HSE06-D3(BJ)//r2SCAN+rVV10 with a CCSD(T) cluster correction run on a-SiO₂ (4.1 F/nm²), etch step (*O)3SiF + CHF3(g) → (*O)2SiF2 + *OCHF2 (CHF3 breaking the Si-O back bond), 1.45 nm² slab cell, reaction at the Si with starting bonds of 1.56 Å to F and 1.61, 1.62 and 1.64 Å to O, of which the 1.64 Å one is cleaved (remark: r2SCAN+rVV10 missed its lab check on barriers; a lower path may exist; one patch of a glass that a learned potential made; one site of one small amorphous model; the surface is metastable, as it has a lower form) finished: activation barrier (from the adsorbed state) = 3.19 eV, transition-state energy (relative to the separated reactants) = 2.88 eV, reverse barrier = 4.18 eV, overall barrier (largest rise from any state to a later one) = 3.19 eV
RPBE//r2SCAN+rVV10 run on Si(110), with one H on each top Si atom, etch step (*Si)(*SiH)2Si• + COF2(g) → (*Si)(*SiH)2SiF + COF(g) (the dangling bond taking F from COF2), 1.25 nm² cell (remark: r2SCAN+rVV10 missed its lab check on barriers; semilocal DFT tends to lower or remove radicals' barriers) finished: activation barrier (from the adsorbed state) = 1.05 eV, transition-state energy (relative to the separated reactants) = 1.13 eV, reverse barrier (from the adsorbed products) = 1.50 eV, overall barrier (largest rise from any state to a later one, desorption included) = 1.13 eV
RPBE//r2SCAN+rVV10 run on β-Si3N4(0001) with 6.0 NH2 and 6.0 NH per nm², etch step (*N)2(*NH)Si(NH2) + HF(g) + HF(g) → (*N)2(*NH)SiF + HF(g) + NH3(g) (HF replacing NH2, with a second HF as the proton's relay), 1.50 nm² cell (remark: r2SCAN+rVV10 missed its lab check on barriers; a higher saddle may lie on the way; the saddle covers only a later part of the step) finished: activation barrier (from the adsorbed state) = 1.33 eV
ωB97M-V//r2SCAN+rVV10 run on clean m-WO₃(001), etch step *OH + *OH → *O + H2O(g) (H2O forming from OH and a neighbouring OH; once the site has reacted with 2 HF), 1.08 nm² surface cell (remark: not checked against measurements; the initial surface may have a lower form) finished: activation barrier = 1.04 eV, reverse barrier (from the adsorbed products) = 1.23 eV
r2SCAN+rVV10 run on bare Cu(111) facet, reaction SiH3* → SiH2* + H* (further dissociation; following SiH4 → SiH3* + H*; the grafted Si is bonded to three Cu of the surface), 0.88 nm² surface cell (remark: not checked against measurements) finished: activation barrier = 0.28 eV, reverse barrier = 0.15 eV
rev-vdW-DF2//r2SCAN+rVV10 run on hydroxylated m-HfO₂(1̄11) (2.3 terminal OH nm⁻², 2.3 bridging OH nm⁻²), reaction Ru(dmbd)(CO)3 → Ru(dmbd)(CO)2* + CO (neutral ligand's displacement; dmbd = 2,3-dimethylbutadiene), 1.31 nm² surface cell (remark: not checked against measurements; the barrier may be largely the molecule's release from another site) finished: activation barrier (from the adsorbed state) = 1.54 eV, transition-state energy (relative to the separated reactants) = 0.76 eV, reverse barrier (from the adsorbed products) = 0.47 eV, overall barrier (largest rise from any state to a later one, desorption included) = 1.54 eV
RPBE//r2SCAN+rVV10 run on H-covered Si(110), reaction H* + H* → H2(g) (recombinative desorption) at two top atoms that face each other across a trough (Ge-H and Ge-H), 1.25 nm² surface cell (remark: r2SCAN+rVV10 missed its lab check on barriers) finished: activation barrier = 1.68 eV, reverse barrier (from the adsorbed products) = 0.26 eV
RPBE//r2SCAN+rVV10 run on H-covered diamond(111), reaction SiH3(g) + H* → SiH4(g) (abstraction by a radical) at a surface C atom, 0.88 nm² cell (remark: r2SCAN+rVV10 missed its lab check on barriers) finished: activation barrier (from the adsorbed state) = 0.66 eV, transition-state energy (relative to the separated reactants) = 0.73 eV, reverse barrier (from the adsorbed products) = 0.28 eV, overall barrier (largest rise from any state to a later one, desorption included) = 0.73 eV
r2SCAN+rVV10 run on hydroxylated wurtzite ZnO(0001) (5.6 bridging OH nm⁻²), reaction O-SnMe3* + H2O → O-SnMe2(OH)* + CH4 (co-reactant's ligand exchange; following O-H* + SnMe4 → O-SnMe3* + CH4; the grafted Sn is bonded to one O of the surface), 1.08 nm² surface cell (remark: this method missed its lab check on barriers; a higher saddle may lie on the way; the barrier may be largely the molecule's release from another site; the polar slab has an unscreened field; the saddle covers only a later part of the step) finished: activation barrier (from the adsorbed state) = 1.17 eV, transition-state energy (relative to the separated reactants) = -0.04 eV
rev-vdW-DF2//r2SCAN+rVV10 run on clean (001) surface of germanium with 2×1 periodicity, reaction AsCl3(g) → AsCl2* + Cl* (dissociative adsorption; the two halves go to the two atoms of one dimer) at whichever two nearby dimer atoms give the lowest path (bare Ge and bare Ge), 2.56 nm² surface cell (remark: r2SCAN+rVV10 missed its lab check on barriers) finished: activation barrier (from the adsorbed state) = 0.04 eV, transition-state energy (relative to the separated reactants) = -0.52 eV, reverse barrier = 1.63 eV, overall barrier (largest rise from any state to a later one) = 0.04 eV
HSE06-D3(BJ)//r2SCAN+rVV10 run on otherwise H-covered 4H-SiC(0001), reaction N2(g) → N2* (addition to dangling bonds; one N atom bonds to each site) at two neighbouring top atoms (bare Si and bare Si), 0.98 nm² cell (remark: r2SCAN+rVV10 missed its lab check on barriers; a spin crossing wasn't calculated; its electronic state is in doubt) finished: activation barrier (largest rise from a minimum to a saddle) = 0.13 eV
RPBE//r2SCAN+rVV10 run on W(110)-(2×1)-O surface (0.5 ML, threefold hollow sites), reaction H2O → OH* + H* (dissociative adsorption), 1.13 nm² surface cell (remark: r2SCAN+rVV10 missed its lab check on barriers) finished: activation barrier (from the adsorbed state) = 0.40 eV, transition-state energy (relative to the separated reactants) = 0.27 eV, reverse barrier = 0.20 eV